{"formula": "chalcopyrite CuInS2", "sg": "I-42d", "case": "(110) surface", "xc": "RPBE", "RPBE adsorption energy of H [eV]": 0.28}
{"formula": "molybdenum arsenide (Mo5As4)", "sg": "I4/m, no. 87", "case": "(1 1 0) face, slab: large", "xc": "RPBE", "RPBE adsorption energy of H [eV]": 0.11, "RPBE adsorption energy of N [eV]": 0.41, "hydrogen adsorption energy minus nitrogen adsorption energy calculated with the RPBE functional [eV]": -0.31}
{"formula": "platinum niobium nitride (Pt2Nb4N3)", "sg": "P-3m1, no. 164", "case": "(0001) face, slab: large", "xc": "RPBE", "RPBE adsorption energy of H [eV]": 0.12, "RPBE-calculated adsorption energy E_ads for OH [eV]": 0.79, "RPBE adsorption energy of H relative to that of OH [eV]": -0.67}
{"formula": "palladium telluride (Pd3Te)", "sg": "I4/mmm, no. 139", "case": "(0 0 1) face", "xc": "RPBE", "RPBE adsorption energy of H [eV]": 0.14}